Simulation summary

compound & space group & system & theory & remark & theoretical bandgap energy [eV] & experiment \\
\hline
famatinite Cu3SbS4 & - & ε_biax = -1.5% in the (100) plane & LDA & - & 0.00 & unstrained Cu3SbS4 (famatinite, I-42m): band gap = 0.74 eV (298 K) \\
Rh2Ir & P-3m1 & ε_biax = -2.4% in the (0001) plane & r2SCAN & - & 0.00 & - \\
CdIn & Pmmn & -4.5% biaxial strain in the (001) plane, other dimensions held & PBEsol & - & 0.00 & - \\
InGaZnO4 & R3m & -3% uniaxial strain along [11-20] & PBEsol & - & 1.08 & unstrained InGaZnO4 (R-3m): band gap = 3.5 eV (single crystal) \\
Ba2SiNbS6 & P-3m1 & - & PBEsol & - & 0.00 & - \\
NbFeBa2O6 & P4/mmm & - & PBE+U & not the ground state & 0.00 & - \\
YTe & P-6m2 & cell parameters taken from ZrTe & PBE & - & 0.00 & unstrained YTe (Fm-3m): band gap = 0 eV (a metal, no gap) \\
ZrNBr & Cmmm & at a pressure of 6 GPa & r2SCAN & - & 0.00 & - \\